Simulation summary

When interstitial cobalt atom at a pure-edge Lomer dislocation in elemental silicon (Si) [Fd-3m] (Burgers vector 1/2⟨110⟩, line along ⟨110⟩, glide plane (001), core structure: 5/7 ring, one defect per 15.4 Å of line) is calculated with HSE06 on r2SCAN geometries (remark: the same calculation in r2SCAN missed its lab check; the crystal between the cell's cores is strongly sheared), the Eb to the dislocation (q = +1, Eb > 0 attractive) is 0.21 eV and the Eb to the dislocation (q = 0, Eb > 0 attractive) is 0.51 eV.
We ran HSE06 on r2SCAN geometries on Be_Ga substitutional defect at a 90° Shockley partial with Ga core in gallium monoarsenide (GaAs) [F-43m] (Burgers vector 1/6⟨112⟩, line along ⟨110⟩, glide plane (111), core structure: glide set, with the double-period reconstruction, one defect per 16.0 Å of line) (remark: the same calculation in r2SCAN missed its lab check in Si; includes the potential of a charged line, which depends on the cell) and found that its binding energy to the dislocation (positive = attractive) for a mid-gap Fermi level, charge state +1 at the core and -1 in the bulk is 0.17 eV and its Eb to the dislocation (q = -1, Eb > 0 attractive) is -0.23 eV.